First-principles data

According to GGA-PBE, orthorhombic Ag3LiO2 [Ibam] has an enthalpy of formation of -0.60 eV per atom. At the MACE-MPA-0 (machine-learned potential) level, tetragonal Cl12Cs4LiNaSb2 [I4/mmm] shows a bulk modulus B of 15 GPa. In experiments on Si0.5Ge0.5 (alloy, amorphous), the optical gap is 1.45 eV (film, hydrogenated a-Si,Ge:H, about 50 at.% Ge, glow discharge, Tauc plot). According to PBE+D2, zinc-blende GeSi(110) surface (9.8 Å film, hydrogen-capped) has a calculated band gap of 1.09 eV. At the PET-OMAD-S (machine-learned potential) level, Nb substituting for Zr in ZrTi2N3 [C2/m] (1 in 5) shows a substitution energy E_sub of 1.21 eV. At the LDA level, a neutral missing Se atom (site 4 of 4) in monoclinic Mo3S4Se4W [Pm] (24-atom cell, from the pure elements) (remark: doubtful: it includes the strain energy of another functional's geometry) shows a ΔE_f of 3.06 eV. At the PET-OMat-S (machine-learned potential) level, a Ti atom occupying a Ta lattice site in D0a Ni3Ta (1 in 8) shows a substitution energy E_sub of -0.28 eV. According to MACE-MPA-0 (machine-learned potential), InAl3O6 [R3] has a Voigt–Reuss–Hill shear modulus of 109.0 GPa, an E_VRH of 277.3 GPa, a c11 of 382.7 GPa, a c12 of 153.4 GPa, a c13 of 105.4 GPa and a c33 of 338.7 GPa. At the GGA-PBEsol level, a Rh atom occupying a Cu lattice site in trigonal Al3CuTi [P3m1] (1 in 6) shows a D(E) averaged from about 0.4 eV below to about 0.4 eV above E_F of 0.583 states/eV per atom. According to GGA-PBE, a neutral H interstitial defect in monoclinic NbO5Ta [Pm] (28-atom cell) (remark: doubtful) has a maximum site-projected spin moment of 0.378 Bohr magnetons. According to PBE+D3(BJ), In4Al2Se3S3 [Cm] has an atomic volume of 23.5 Å^3/atom. According to GGA-PBE, orthorhombic B2CoFe [Pmn21] has an atomic volume of 7.9 Å^3/atom. According to HSE06@PBE, a sheet of tetragonal CdO4Pb3 [P4mm] (2 layers) has a calculated lowest direct bandgap of 2.534 eV.